Calculated properties

O-site N in amorphous In-Ga mixed oxide ([In]:[Ga] = 1:1), at an O site originally bonded to Ga at 1.88 Å, Ga at 1.90 Å, In at 2.18 Å by DD-PBE0 (remark: a learned potential made the glass; not checked against measurements, and a related check on crystals missed; a single hole may be bound too weakly; one site in one model; may include the glass's own relaxation) => effective electron–electron correlation energy U -0.88 eV
O-O dimer formed by self-trapped holes (peroxide, defect charge +2) in an amorphous oxide with cation ratio In:Ga:Zn = 3:1:2, on atoms within a few Å of an O site at the top of the valence band, originally bonded to Zn at 1.96 Å, In at 2.05 Å, In at 2.07 Å by DD-PBE0 (remark: a learned potential made the glass; not checked against measurements, and a related check on crystals missed; a single hole may be bound too weakly; one site in one model) => effective electron–electron correlation energy U -0.51 eV
self-trapped-hole peroxide center with net charge +2 in amorphous In-Ga mixed oxide ([In]:[Ga] = 2:1), on atoms within a few Å of an O site at the top of the valence band, originally bonded to Ga at 1.81 Å, In at 2.08 Å, In at 2.14 Å by HSE06 (remark: a learned potential made the glass; not checked against measurements, and a related check on crystals missed; a single hole may be bound too weakly; one site in one model) => effective electron–electron correlation energy U -1.14 eV
interstitial C near the interface of SiO2 on the polar faces of 4H-SiC, 0.6 Å into the amorphous SiO2 from interface 2, the C face, (000-1), of 4H-SiC against SiO2, bonded to 1 C + 2 O at charge +2, bonded to 1 C + 1 H + 1 O + 1 Si at charge -2 by HSE06 (remark: one site in one model; includes a wider rearrangement of the stack; the defect moves or rebonds away from this site; this method missed its lab check) => effective correlation energy U_eff at charge state -1 0.07 eV
interstitial O2 in low-density a-InGaZnO4 (5.53 g/cm³), at a site beside a void where it rests at charge 0 as a triplet O2 molecule, with O bonded to no metal, and O bonded to no metal by HISS (remark: a learned potential made the glass; not checked against measurements, and a related check on crystals missed; one site in one model; includes a lasting rearrangement of the glass) => effective electron–electron correlation energy U -0.01 eV
interstitial H near the Si4O5N2/Si(001) interface, 4.3 Å into the amorphous Si4O5N2 from interface 1, bonded to 1 N at charge +1, bonded to 1 Si at charge -1 by HISS (remark: one site in one model; the same calculation in HSE06 missed its lab check) => effective correlation energy U_eff at charge state 0 -2.07 eV
interstitial H near the interface of amorphous HfO2 on amorphous SiO2, 5.5 Å into the amorphous HfO2 from interface 2, bonded to 1 O at charge +2, bonded to 3 Hf at charge -1 by HSE06 (remark: one site in one model; the H stays a proton, with its electrons on the stack's own atoms; this method missed its lab check) => effective correlation energy U_eff at charge state 0 -2.54 eV
O-site N dopant in amorphous InGaZnO (In/Ga/Zn = 3/2/1), at an O site originally bonded to Zn at 2.01 Å, In at 2.04 Å, In at 2.10 Å by HSE06 (relaxed in HSE06) (remark: a learned potential made the glass; not checked against measurements, and a related check on crystals missed; one site in one model) => effective electron–electron correlation energy U -0.39 eV
interstitial O in amorphous In-Ga-Zn oxide (In:Ga:Zn = 2:3:1), at a site where it rests at charge 0 as a peroxide ion, with O bonded to Ga at 1.93 Å, In at 2.18 Å, In at 2.41 Å, and O bonded to Ga at 2.04 Å, Ga at 2.25 Å by r2SCAN (remark: a learned potential made the glass; not checked against measurements, and a related check on crystals missed; a single hole may be bound too weakly; one site in one model) => effective electron–electron correlation energy U -0.19 eV
oxygen vacancy (V_O) close to the interface between amorphous ZrO2 and amorphous Al2O3, 4.2 Å into the amorphous ZrO2 from interface 1, at a site bonded to 3 Zr by HSE06 (remark: one site in one model; a nearby site is lower; a lower state of another sort isn't counted; a lower structure may be missing; this method missed its lab check) => effective correlation energy U_eff at charge state +1 0.09 eV
an O vacancy near the interface of HfO2 on Si(001), 6.6 Å into the amorphous HfO2 from interface 2, the lower (001) face of Si against HfO2, at a site bonded to 3 Hf by HSE06 (remark: one site in one model; a lower structure may be missing; this method missed its lab check) => effective correlation energy U_eff at charge state +1 -0.29 eV
interstitially incorporated O2 molecule in amorphous indium-zinc oxide (In:Zn molar ratio of 2:1), at a site beside a void where it rests at charge 0 as a triplet O2 molecule, with O bonded to no metal, and O bonded to Zn at 2.27 Å, Zn at 2.45 Å by HSE06 (remark: a learned potential made the glass; not checked against measurements, and a related check on crystals missed; one site in one model) => effective electron–electron correlation energy U 0.04 eV
substitutional N at the O site in amorphous In2O3, at an O site originally bonded to In at 2.10 Å, In at 2.18 Å, In at 2.21 Å, In at 2.22 Å by HSE06 (relaxed in HSE06) (remark: a learned potential made the glass; not checked against measurements, and a related check on crystals missed; one site in one model) => effective electron–electron correlation energy U -0.56 eV
single O vacancy in the near-interface region of an amorphous SiO2/(-201)-oriented β-Ga2O3 structure, 1.4 Å into the amorphous SiO2 from interface 1, at a site bonded to 2 Si by HSE06 (remark: one site in one model; not converged with the cell's size; this method missed its lab check) => effective correlation energy U_eff at charge state +1 -1.50 eV
O-site N dopant in amorphous InGaZnO (In/Ga/Zn = 2/1/1), mean over sites by HISS (remark: a learned potential made the glass; not checked against measurements, and a related check on crystals missed; a single hole may be bound too weakly) => effective electron–electron correlation energy U 0.15 eV
a Si vacancy near the interface of Si3N4 on Si(001), 3.8 Å into the Si from interface 2, at a site bonded to 4 Si by HSE06 (remark: one site in one model; includes a wider rearrangement of the stack; not converged with the cell's size; this method missed its lab check) => effective correlation energy U_eff at charge state 0 0.72 eV
amorphous Ga2O3 containing an O_i defect, at a site where it rests at charge 0 as a peroxide ion, with O bonded to Ga at 2.07 Å, Ga at 2.08 Å, and O bonded to Ga at 1.92 Å, Ga at 1.96 Å by HISS (remark: a learned potential made the glass; not checked against measurements, and a related check on crystals missed; a single hole may be bound too weakly; one site in one model) => effective electron–electron correlation energy U -0.60 eV
oxygen interstitial (O_i) in amorphous In-Ga oxide with In:Ga = 1:5, at a site where it rests at charge 0 as a peroxide ion, with O bonded to Ga at 1.91 Å, Ga at 2.07 Å, and O bonded to Ga at 1.98 Å, Ga at 2.29 Å by HISS (remark: a learned potential made the glass; not checked against measurements, and a related check on crystals missed; a single hole may be bound too weakly; one site in one model) => effective electron–electron correlation energy U -0.40 eV
interstitial O in amorphous In-Ga-Zn oxide (In:Ga:Zn = 1:4:1), at a site where it rests at charge 0 as a peroxide ion, with O bonded to Ga at 1.92 Å, Ga at 1.95 Å, and O bonded to Ga at 2.03 Å, Zn at 2.06 Å by r2SCAN (remark: a learned potential made the glass; not checked against measurements, and a related check on crystals missed; a single hole may be bound too weakly; one site in one model) => effective electron–electron correlation energy U -0.31 eV
vacant N site near the interface of SiO2 on Si3N4, 3.1 Å into the amorphous Si3N4 from interface 1, at a site bonded to 3 Si by r2SCAN (remark: one site in one model; the same calculation in HSE06 missed its lab check) => effective correlation energy U_eff at charge state +2 -0.33 eV, effective correlation energy U_eff at charge state +1 1.67 eV, effective correlation energy U_eff at charge state 0 0.84 eV
O-site N dopant in amorphous InGaZnO (In/Ga/Zn = 2/1/3), at an O site originally bonded to In at 2.10 Å, In at 2.10 Å, Zn at 2.17 Å, In at 2.26 Å by HISS (remark: a learned potential made the glass; not checked against measurements, and a related check on crystals missed; a single hole may be bound too weakly; one site in one model) => effective electron–electron correlation energy U 0.26 eV
interstitial O2 in amorphous InGaZnO_x (In:Ga:Zn = 5:1:6), at a site beside a void where it rests at charge 0 as a triplet O2 molecule, with O bonded to no metal, and O bonded to no metal by HSE06 (remark: a learned potential made the glass; not checked against measurements, and a related check on crystals missed; one site in one model; includes a lasting rearrangement of the glass) => effective electron–electron correlation energy U 0.39 eV
an O vacancy near the interface of amorphous HfO2 on amorphous InGa3Zn2O8, 1.4 Å into the amorphous InGa3Zn2O8 from interface 1, at a site bonded to 2 Ga + 1 Hf by HISS (remark: one site in one model; includes a wider rearrangement of the stack; not converged with the cell's size; a lower structure may be missing; the same calculation in HSE06 missed its lab check) => effective correlation energy U_eff at charge state +1 -2.46 eV
O-site N in amorphous In-Ga mixed oxide ([In]:[Ga] = 1:2), at an O site originally bonded to Ga at 1.89 Å, Ga at 2.10 Å, In at 2.21 Å, In at 2.24 Å by HISS (remark: a learned potential made the glass; not checked against measurements, and a related check on crystals missed; a single hole may be bound too weakly; one site in one model) => effective electron–electron correlation energy U -0.24 eV
interstitial hydrogen near the interface of SiO2 with Si0.5Ge0.5(001) pseudomorphically strained to Si, 2.1 Å into the Si0.5Ge0.5 from interface 1, bonded to 2 Si at charge +1, bonded to 1 Si at charge -1 by HSE06 (remark: one site in one model; includes a wider rearrangement of the stack; its depth differs with its charge; this method missed its lab check) => effective correlation energy U_eff at charge state 0 -0.45 eV
self-trapped holes (a peroxide at charge +2) in amorphous In-Ga-Zn oxide (In:Ga:Zn = 10:1:1), on atoms within a few Å of an O site at the top of the valence band, originally bonded to Ga at 1.89 Å, In at 2.10 Å, In at 2.25 Å, In at 2.38 Å by HSE06 (remark: a learned potential made the glass; not checked against measurements, and a related check on crystals missed; a single hole may be bound too weakly; one site in one model; includes a lasting rearrangement of the glass) => effective electron–electron correlation energy U -0.80 eV
vacant O site near the boundary between Al2O3 and Al0.25Ga0.75N(0001), 2.9 Å into the amorphous Al2O3 from interface 2, the N face, (000-1), of Al0.25Ga0.75N against Al2O3, at a site bonded to 3 Al by r2SCAN (remark: one site in one model; includes a wider rearrangement of the stack; a lower structure may be missing; the same calculation in HSE06 missed its lab check) => effective correlation energy U_eff at charge state +1 -0.50 eV
O-site N dopant in amorphous InGaZnO (In/Ga/Zn = 1/1/2), at an O site originally bonded to Zn at 1.92 Å, Zn at 1.95 Å, In at 2.11 Å by HSE06 (remark: a learned potential made the glass; not checked against measurements, and a related check on crystals missed; a single hole may be bound too weakly; one site in one model; includes a lasting rearrangement of the glass) => effective electron–electron correlation energy U -0.58 eV
interstitial oxygen in amorphous indium gallium zinc oxide (In:Ga:Zn = 4:2:3), at a site where it rests at charge 0 as a peroxide ion, with O bonded to In at 2.12 Å, In at 2.20 Å, In at 2.55 Å, and O bonded to Zn at 1.94 Å, In at 2.18 Å, Ga at 2.23 Å by HSE06 (relaxed in HSE06) (remark: a learned potential made the glass; not checked against measurements, and a related check on crystals missed; one site in one model; includes a lasting rearrangement of the glass) => effective electron–electron correlation energy U -0.88 eV
Si dangling bond (three Si back bonds) near the interface of Hf0.5Zr0.5O2/SiO2/Si(001), 0.7 Å into the Si from interface 4, the lower (001) face of Si against SiO2 by HISS (remark: one site in one model; the same calculation in HSE06 failed its lab check) => effective correlation energy U_eff at charge state 0 1.10 eV
interstitial O2 in amorphous InGaZnO_x (In:Ga:Zn = 4:1:1), at a site beside a void where it rests at charge 0 as a triplet O2 molecule, with O bonded to no metal, and O bonded to no metal by HISS (remark: a learned potential made the glass; not checked against measurements, and a related check on crystals missed; one site in one model) => effective electron–electron correlation energy U 0.24 eV
oxygen interstitial (O_i) in amorphous Ga-Zn oxide with Ga:Zn = 5:1, at a site where it rests at charge 0 as a peroxide ion, with O bonded to Ga at 1.90 Å, Ga at 2.23 Å, Zn at 2.36 Å, and O bonded to Ga at 1.96 Å, Ga at 2.08 Å by HISS (remark: a learned potential made the glass; not checked against measurements, and a related check on crystals missed; a single hole may be bound too weakly; one site in one model) => effective electron–electron correlation energy U -0.85 eV